Calculated properties

DFT-r2SCAN gives a (001) slab of orthorhombic Ca2Sn (4.8 Å thick film) (remark: doubtful: it includes the strain energy of another functional's geometry) a surface energy of 0.88 J/m2.

PET-OMat-S (machine-learned potential) predicts that the (10-10) surface of HfCoGa in P-62m (6.0 Å film) has a surface energy of 2.00 J/m2.

optB86b-vdW predicts that the (100) surface of PtNiGe2 in Pmn21 (3.6 Å film) (remark: doubtful: it includes the strain energy of another functional's geometry) has a surface energy of 1.12 J/m2.

SevenNet-0 (machine-learned potential) gives the (110) surface of YInN2 in P4/mmm (9.6 Å film) a surface energy of 0.71 J/m2.

DFT-PBE predicts that a (100) slab of YFe2Si2 (yttrium iron silicide) in I4/mmm (9.8 Å thick film) (remark: doubtful: it includes the strain energy of another functional's geometry) has a surface energy of 2.36 J/m2.

DFT-PBE predicts that the (100) surface of Fe3PtNi2 in Cmmm (3.7 Å film) has a surface energy of 2.18 J/m2.

DFT-PBEsol predicts that the (10-10) surface of Cu2GaAlO4 in P-3m1 (10.1 Å film) has a surface energy of 0.90 J/m2.

PET-MAD-S 1.6 (machine-learned potential) gives a (10-10) slab of intermetallic Mg2Sn in P-62m (14.6 Å thick film) a surface energy of 0.56 J/m2.

MEAM (force field) predicts that a (10-11) slab of intermetallic Ni2Cu3 in R-3m (8.6 Å thick film) has a surface energy of 1.58 J/m2.

DFT (LDA) gives a (010) slab of Ti3CN2 in Immm (4.2 Å thick film) (remark: doubtful: it includes the strain energy of another functional's geometry) a surface energy of 1.94 J/m2.

PBE+D3 gives a (11-20) slab of LiMgH3 (lithium magnesium hydride) in R3c (7.4 Å thick film) (remark: doubtful: it includes the strain energy of another functional's geometry) a surface energy of 0.87 J/m2.

DFT-PBE predicts that a (11-20) slab of Pb3Cd2SeTe4 in R-3m (6.6 Å thick film) (remark: doubtful: it includes the strain energy of another functional's geometry) has a surface energy of 0.40 J/m2.

DFT-PBE predicts that the (010) surface of BaPd2SbBi in Pmm2 (12.2 Å film) has a surface energy of 0.57 J/m2.

DFT-PBEsol predicts that a (010) slab of FeNiB (iron nickel boride) in Ima2 (10.0 Å thick film) has a surface energy of 3.20 J/m2.

SevenNet-0 (machine-learned potential) gives a (11-20) slab of AlYO3 (aluminum yttrium oxide) in P3m1 (9.9 Å thick film) a surface energy of -0.14 J/m2.

DFT-PBE predicts that a (100) slab of CoNiSi4 (cobalt nickel silicide) in C2/m (6.2 Å thick film) has a surface energy of 1.24 J/m2.

DFT (LDA) gives a (100) slab of intermetallic CuAl6 in C2/m (5.6 Å thick film) (remark: doubtful: it includes the strain energy of another functional's geometry) a surface energy of 1.12 J/m2.

SevenNet-l3i5 (machine-learned potential) gives the (010) surface of HfSnO4 in P21/c (4.8 Å film) a surface energy of 1.20 J/m2.

DFT-r2SCAN predicts that a (001) slab of rock-salt PbTe (13.1 Å thick film) (remark: doubtful: it includes the strain energy of another functional's geometry) has a surface energy of 0.20 J/m2.

DFT-r2SCAN predicts that the (001) surface of PdNiSi2 in P21/m (11.9 Å film) (remark: doubtful: it includes the strain energy of another functional's geometry) has a surface energy of 1.79 J/m2.

DFT-PBEsol gives the (100) surface of Si2CGe in Pmn21 (8.1 Å film) a surface energy of 0.83 J/m2.

MACE-MPA-0 (machine-learned potential) predicts that a (10-10) slab of TiCrC2 (titanium chromium carbide) in R-3m (3.4 Å thick film) has a surface energy of 2.64 J/m2.

PET-OMat-S (machine-learned potential) predicts that a (110) slab of Fe2CoNiB2 (iron cobalt nickel boride) in Fmm2 (7.0 Å thick film) has a surface energy of 2.45 J/m2.

DFT-PBEsol predicts that a (10-10) slab of 2H-AlP (13.5 Å thick film) has a surface energy of 0.90 J/m2.

DFT-PBE predicts that a (0001) slab of alpha-Ti in P6_3/mmc (18.6 Å thick film) has a surface energy of 1.97 J/m2. Measurements on Ti (P63/mmc) find a mean surface energy of 1.7 J/m².

DFT-PBEsol predicts that a (10-10) slab of 2H-ZnSe (10.3 Å thick film) has a surface energy of 0.36 J/m2. As measured, ZnSe (F-43m) has a surface energy of 0.6 J/m² ((110) face, fracture energy, fracture experiments).

DFT-PBE predicts that a (111) slab of Pd (8.9 Å thick film) has a surface energy of 1.36 J/m2. As measured, Pd (fcc, Fm-3m) has a mean surface energy of 2.1 J/m².

DFT-PBE gives a (100) slab of ordered Sc0.8Al0.2N in C2/m (18.0 Å thick film) (remark: doubtful: it includes the strain energy of another functional's geometry) a surface energy of 3.43 J/m2.

DFT-PBEsol gives a (010) slab of ordered TiSi0.5Ge0.5 in P-6m2 (3.5 Å thick film) a surface energy of 1.61 J/m2.

PBE+D3(BJ) predicts that a (100) slab of InAl2P2As in Imm2 (6.0 Å thick film) (remark: doubtful: it includes the strain energy of another functional's geometry) has a surface energy of 1.00 J/m2.

MACE-MPA-0 (machine-learned potential) gives a (10-10) slab of Hf2ZrC3 (hafnium zirconium carbide) in P-3m1 (8.5 Å thick film) a surface energy of 3.60 J/m2.

PET-OMat-S (machine-learned potential) predicts that a (010) slab of ordered PtGe0.5Si0.5 in Pmc2_1 (18.3 Å thick film) has a surface energy of 1.50 J/m2.